First-principles data

r2SCAN gives DyIr2Si2 (space group I4/mmm) a crystal density of 12.28 g cm⁻³, a decomposition energy (negative if stable) of -99 meV atom⁻¹ and an electronic DOS g(EF) of 0.36 per eV per atom. r²SCAN+rVV10 predicts that V₃GeC (space group Cmcm) has a rigidity modulus of 109 GPa and an E of 279 GPa.